LaNi4In6 in I-42m, (001) surface, 9.5 Å film by hybrid DFT (HSE06) => workfunction 4.27 eV
Y4As3Sb in Cmmm, As-site Te (Te_As) (site 1 of 2), site fraction 1/12 by hybrid DFT (HSE06) => density of states N(E) averaged over approximately E_F ± 0.4 eV 0.104 states/eV per atom
In2Au4Sb in R-3m, (11-20)-oriented surface, d_slab = 9.0 Å by HSE12 => density of states N(E) averaged over approximately E_F ± 0.2 eV 0.235 states/eV per atom
CuCo3 in P-6m2 by DFT (r2SCAN) => density of states N(E) averaged over approximately E_F ± 0.4 eV 0.721 states/eV per atom, electron spin polarization in an energy window around E_F -62.59 %, highest spin moment of any atom 1.950 Bohr magnetons
Ge3PO4F3 in P1, neutral F self-interstitial (F_i), 33-atom supercell by WC => net spin magnetic moment per cell 1 Bohr magnetons, highest spin moment of any atom 0.468 Bohr magnetons
Ti2Ba2O5 in P4/mmm by DFT (r2SCAN) => unit cell dimension a 3.971 Å, lattice parameter c 8.176 Å
Hf6Sb2As, thin film exposing the (10-10) face, film thickness ~13 Å, plane indexed on the ordered lattice by DFT (r2SCAN) => density of states N(E) averaged over approximately E_F ± 0.2 eV 0.611 states/eV per atom
Mg2SrBaSi2 in P4mm, neutral Ba-site vacancy (V_Ba), 24-atom cell, μ_i = μ_i(pure element) by DFT (PBEsol) => defect formation enthalpy ΔH_f 2.76 eV
Al2GaP3 in P31m, (10-10)-oriented surface, d_slab = 5.8 Å by optB88-vdW => VBM depth below vacuum 6.03 eV
Mo3V8Ti in P3m1, vanadium-site Nb (Nb_V) (site 1 of 4), site fraction 1/24 by BEEF-vdW (remark: doubtful: it includes the strain energy of another functional's geometry) => substitution energy 0.59 eV
In2GaP2As in Cm by RS-DDH => calculated largest energy gap near the Fermi level 1.067 eV, calculated energy separation between the highest filled and lowest empty states 1.067 eV
Sc4SbS2 in P21/m, S-site B (B_S), site fraction 1/8 by DFT (r2SCAN) => unit cell dimension a 3.801 Å, cell parameter along the b axis 12.35 Å, lattice parameter c 6.346 Å, mean dopant–neighbour distance over the 6 closest atoms 2.388 Å, change in cell volume per atom -0.516 %
Zn5Au2Ir in I4/mmm by DFT (r2SCAN) => E_form -0.22 eV per atom
InCuAuPt in I-4m2, (100)-oriented surface, d_slab = 9.9 Å by DFT (PBEsol) => workfunction 4.58 eV
Mg6CuGa2 in P-62m, neutral Mg vacancy (13-fold site), 27-atom cell by HISS => density of states N(E) averaged over approximately E_F ± 0.4 eV 0.293 states/eV per atom
InPt8Ca3 in Cm, Ca-site Sc (Sc_Ca) (next to 4 Ca and 12 Pt), site fraction 1/9 by vdW-DF3-opt2 (remark: doubtful: it includes the strain energy of another functional's geometry) => substitution energy 0.29 eV
LaCmCl6 in P-6 by LDA (VWN) => calculated band gap 2.48 eV
CaMg8Y3 in P3m1 by DFT (r2SCAN) => density of states N(E) averaged over approximately E_F ± 0.4 eV 0.862 states/eV per atom
Co3Ta in I4/mmm, (100)-oriented surface, d_slab = 5.4 Å by hybrid DFT (HSE06) => calculated band gap 0.00 eV
AlZr6Te2 in P31m, neutral Zr antisite on the Te site (Zr_Te), 27-atom cell, μ_i = μ_i(pure element) by hybrid DFT (HSE06) (remark: doubtful: it includes the strain energy of another functional's geometry) => defect formation enthalpy ΔH_f 3.73 eV
IrCuK2H6 in P-3m1, neutral Cu-site vacancy (V_Cu), 60-atom cell, μ_i = μ_i(pure element) by r2SCAN+D3(BJ)-ATM (remark: doubtful: the cell's symmetry or starting geometry may have kept it from a lower structure) => defect formation enthalpy ΔH_f 1.00 eV
AlInSrGe2 in P3m1, Al-site Sn (Sn_Al), site fraction 1/9 by rev-vdW-DF2 => density of states N(E) averaged over approximately E_F ± 0.4 eV 0.175 states/eV per atom
Sn5Te6 in C2/m, (110)-oriented surface, d_slab = 12.4 Å by DFT (r2SCAN) => workfunction 4.72 eV
AlZnCu2Te4 in I-42m, neutral Cu-site vacancy (V_Cu), 32-atom supercell by DFT (PBEsol) => density of states N(E) averaged over approximately E_F ± 0.4 eV 0.512 states/eV per atom